Computed values

compound & symmetry & system & functional & remark & result \\
\hline
CaF$_2$ (calcium fluoride) & #225 & fluorite-type structure, in tension along [100], other stresses relaxed & DFT (PBEsol) & past the first instability in r2SCAN & true stress at 57.5% tensile strain 39.5 GPa; true stress at 60% tensile strain 39.1 GPa \\
interstitial-type O defect near the boundary of a SiO$_2$ layer on Si$_3$N$_4$ & - & 2.4 Å into the amorphous Si3N4 from interface 1, bonded to 2 Si at charge 0, bonded to 2 Si at charge -2 & HISS & one site in one model; the same calculation in HSE06 missed its lab check & effective correlation energy U_eff at charge state -1 -0.92 eV \\
hcp Ru(0001) / Hf-terminated CuAl2-type Hf2Si(110) junction & - & listed from the bottom up, matched at 4:1 surface cells, strained by up to 2.3%, each crystal's close-packed rows turned from the last one's by 27° & LAK + Landauer transport & the same calculation in r2SCAN missed its lab check on sharp joins of pure metals; an idealized interface & area-normalized resistance 5.60 fΩ m²; average probability that an electron coming from the lower Ru is reflected 92.5 %; R̄ for electrons incident from the upper Hf$_2$Si 52.2 %; Landauer conductance per unit area 0.1292 ×10¹⁵ S/m² \\
bare (110) face of NiAl & - & surface Al atom (bonded to 6 Ni and 2 Al, and to N of the adsorbate; 0.6 Å above the adsorbate-free surface's top heavy atom) beside intact adsorbed HfCp(NMe2)3, coverage 1.08 per nm² & r²SCAN ΔSCF on r²SCAN+rVV10 geometries & its lab check passed, but had no case like this; its calibration, in a metal, may not carry over & Al 2p3/2 binding energy (referenced to the Fermi level, calibrated to one measured line) 72.72 eV \\
WFCl$_4$ + F⁺ dissociation channel of isolated WF$_2$Cl$_4$⁺ & - & - & ωB97M-V//ωB97X-D3(BJ) & not checked against measurements & fragmentation energy at 0 K 10.75 eV \\
reaction CH$_3$NC(CH)O* + O* → CH$_3$NC(C)O* + OH* on the Ru(10$\bar{1}$1) surface & - & - & r²SCAN+rVV10//rev-vdW-DF2 & not checked against measurements & reaction energy E$_{rxn}$, non-interacting separate adsorbates 0.09 eV \\
EtOH adsorbed on bare amorphous InGaZnO4 & - & coverage 0.86 per nm², intact & r²SCAN+rVV10 & one small patch, and a learned potential made the glass & min. d(O–Zn), adsorbate O to surface Zn 2.01 Å; shortest O-H···O hydrogen bond length, from the adsorbate's H to the acceptor 1.62 Å; largest O-H bond length change, adsorbed minus free molecule 0.057 Å; largest C-O bond length change, adsorbed minus free molecule 0.022 Å \\
an isolated pair of neutral Be and Au atoms & - & lowest electronic state found, the interaction energy over the bare nuclei's repulsion & scalar-relativistic r²SCAN & not checked against measurements & screening function of the repulsive pair potential at 0.15 Å 0.301; screening function of the repulsive pair potential at 0.2 Å 0.222; screening function of the repulsive pair potential at 0.25 Å 0.171; screening function of the repulsive pair potential at 0.3 Å 0.135; screening function of the repulsive pair potential at 0.35 Å 0.108; screening function of the repulsive pair potential at 0.4 Å 0.0860 \\
zinc interstitial in amorphous In$_2$O$_3$ & - & charge +2, Fermi level at mid-gap, mean over cells' lowest sites & DD-PBE0 on r²SCAN geometries & not checked against measurements; a learned potential made the glass & insertion energy relative to an isolated Zn atom -4.46 eV \\
HfZrO4 & Pc & Mg migration by the interstitial mechanism, an ordered alloy, path: the lowest for long-range travel along one line, charge +2 & r2SCAN meta-GGA & a rival form or path lies close; not checked against measurements & activation energy for migration under hydrostatic strain, volume change -1.5% 2.428 eV; activation energy for migration under hydrostatic strain, volume change +1.5% 2.497 eV; hopping barrier for (001) biaxial strain of +2% 2.574 eV; hopping barrier at ε = -1% under uniaxial stress σ ∥ [100] 2.461 eV; hopping barrier at ε = +1% under uniaxial stress σ ∥ [100] 2.471 eV \\
amorphous mixed oxide of indium, gallium and zinc in the atomic proportions 5:1:6 & - & O atom (bonded to 3 In and 1 Zn; 3.71 Å from the defect) at an O vacancy (charge +2; the missing O was bonded to 3 In; nearest metals In at 2.3 Å, In at 2.5 Å, In at 3.0 Å, In at 3.2 Å and In at 3.3 Å) & r2SCAN meta-GGA & such values missed their lab check; a learned potential made the glass; includes a lasting rearrangement of the glass & ¹⁷O quadrupolar coupling constant C_Q -1.33 MHz; η (EFG) 0.88 \\
gas-phase ion-pair formation e⁻ + RuMeCl2 → RuMeCl⁺ + Cl⁻ + e⁻ & - & - & B2GP-PLYP-D3(BJ)//ωB97X-D3(BJ) & not checked against measurements & thermochemical onset at 0 K 8.29 eV \\
Si (silicon) & - & O$_\text{i}$–N$_\text{i}$, charge -1, atom: N with 3 Si at 1.72 to 1.76 Å, part of the defect & r²SCAN ΔSCF & such values missed their lab check; one k-point can split like atoms by about 0.3 eV & N 1s binding energy minus that of nitrogen substituting for silicon in charge state -1 -0.41 eV; initial-state term of ΔE$_B$(N 1s) (reference: N on the Si site, defect charge -1) -0.85 eV; final-state contribution to the N 1s core-level shift relative to N on the Si site in charge state -1 0.44 eV \\
a free-standing (001) film of 6 cation layers cut from polar orthorhombic (Pca21) HfO2 & - & polar axis c, 1×2 cell, with 2 × (OH⁻ added on the positive face and H⁺ added on the negative face), doped with 1 Y for Hf and 1 interstitial H per 52 Å² cell, dopants in the outermost cation layer at the polarization's negative face & r²SCAN on r²SCAN+rVV10 geometries & the same calculation in r2SCAN+rVV10 missed its lab check; includes a lasting rearrangement of the host with the dopants in the middle & segregation energy ΔE$_{seg}$ (zero for Y at the film centre, negative = more stable) -1.698 eV per Y \\
isolated neutral Cu–Ir atom pair & - & lowest electronic state found, head-on collision, by centre-of-mass energy & scalar-relativistic LDA & not checked against measurements; lacks spin-orbit coupling, which matters here & classical turning point at 1 eV 1.720 Å; classical turning point at 3 eV 1.654 Å; classical turning point at 10 eV 1.508 Å; classical turning point at 30 eV 1.319 Å; classical turning point at 100 eV 1.084 Å \\
gas-phase reaction InMe2(SH) → InMe2 + SH & - & - & r²SCAN-D4//PBE0-D3(BJ) & not checked against measurements & bond dissociation energy at 298 K (as an enthalpy) 325.0 kJ mol⁻¹ \\
theta-aluminium oxide & - & V$_\text{O}$–V$_\text{Al}$, charge -2, spin 1/2, on the Al site with 4 O at a mean 1.77 Å and the O site with 3 Al at a mean 1.83 Å, about Cs symmetry, nucleus: O with 3 Al at 1.77 to 1.89 Å, 1.86 Å from the atom with the most spin, mean of 2 alike & HSE06 hybrid DFT & - & l = 1 component of the spin population in the atom's PAW sphere 0.009 electrons \\
the Lu adatom on Al-terminated L12 Al3Lu(110) & - & ideal cut, lowest-energy termination & r²SCAN + transition-state theory with r²SCAN vibrations & this method missed its lab check on pure metals' adatoms; its lowest form is Lu on Al's site plus Al adatom; uses lower magnetic states in which it wasn't relaxed; this ideal face wouldn't be stable in equilibrium & log10 of the defect diffusion coefficient in cm²/s at 300 °C perpendicular to [001] -12.4; log10 of the mass-transfer surface diffusivity δ$_s$·D$_s$ in cm^3/s across [001] at 100 °C, stoichiometric composition -35.7; log10 of the mass-transfer surface diffusivity δ$_s$·D$_s$ in cm^3/s across [001] at 300 °C, stoichiometric composition -26.5; log10 of the mass-transfer surface diffusivity δ$_s$·D$_s$ in cm^3/s across [001] at 400 °C, stoichiometric composition -23.9 \\
gas-phase reaction AlCl2(OEt) → AlCl2(OH) + C2H4 & - & - & transition-state theory on CCSD(T)//PBE0-D3(BJ) & not checked against measurements & log10(k∞/s⁻¹) at 200 °C -16.2; log10(k∞/s⁻¹) at 300 °C -11.1; log10(k∞/s⁻¹) at 400 °C -7.4 \\
electron-impact ion-pair formation from gas-phase V(NH$_2$)$_3$ yielding V(NH$_2$)$_2$⁺ and NH$_2$⁻ & - & - & ωB97M-V//ωB97X-D3(BJ) & not checked against measurements & thermochemical onset at 0 K 9.69 eV \\
OSiO/δ-Ni$_2$Si(100) (Ni-terminated, axes b < a < c) & - & - & rev-vdW-DF2 & - & total net Bader charge summed over the adsorbate atoms -0.88 e; ΔWF on adsorption, 1.05 nm² per adsorbate 0.49 eV; wavenumber of the stiffest harmonic adsorbate mode 982 cm⁻¹ \\
amorphous mixed oxide of indium, gallium and zinc in the atomic proportions 4:1:1 & - & In atom (bonded to 5 O at 2.08 to 2.19 Å), defect-free, quenched sample 4 & r²SCAN with semicore states & such values missed their lab check, which had only other elements; a learned potential made the glass & ¹¹⁵In quadrupolar coupling constant C_Q 136 MHz \\
formation of Cu(SiH$_2$Cl)Cl$_2$ from CuCl and SiH$_2$Cl$_2$ by gas-phase oxidative addition & - & - & transition-state theory with Eckart tunneling on CCSD(T)//ωB97X-D3(BJ) & the same calculation in ωB97M-V missed its lab check on rates; needs a change of spin, so may be far slower; may be far slower at low pressure; a path in another spin may be far faster; its basis overbinds saddles with such heavy atoms, so the barrier is probably too low & log10(k$_∞$/cm³ molecule⁻¹ s⁻¹) at 100 °C on the triplet surface -48.0; log10(k$_∞$/cm³ molecule⁻¹ s⁻¹) at 200 °C on the triplet surface -40.6; log10(k$_∞$/cm³ molecule⁻¹ s⁻¹) at 300 °C on the triplet surface -35.7; log10(k$_∞$/cm³ molecule⁻¹ s⁻¹) at 400 °C on the triplet surface -32.2 \\
NaCl-type AlN with 12.5% Zn and 12.5% Ti substitution on the cation sublattice & - & stress-free, one quasi-random Al36Zn6Ti6N48 cell & HSE06 on r²SCAN+rVV10 geometries & not checked against measurements & highest occupied level relative to that of the wurtzite phase, aligned at the anions 0.23 eV; conduction band edge position relative to the wurtzite conduction band edge, aligned at the anions -0.14 eV \\